Calculated properties

compound  system  theory  remark  O 1s core-level binding energy shift relative to the O average in the defect-free film [eV]
amorphous InGaZnO4 of low density (5.24 g/cm³)  O atom (neighbours Zn at 1.98 Å (which has 4 O), Zn at 2.04 Å (4 O), In at 2.16 Å (4 O), In at 2.17 Å (5 O); 3.47 Å from the defect) at an O vacancy holding one H (charge -1; as H on metal; the missing O was bonded to 1 In, 1 Ga and 1 Zn; nearest metals Ga at 1.7 Å, Zn at 1.9 Å, Zn at 2.9 Å, In at 3.2 Å and In at 3.6 Å)  r2SCAN ΔSCF  not checked against measurements; a learned potential made the glass; it may ionize in a larger cell; metals trap two of the electrons, and in HSE06 such forms are almost never as stable as charge +1; without the cell's charged background, about 0.2 eV higher per unit of positive charge  -1.00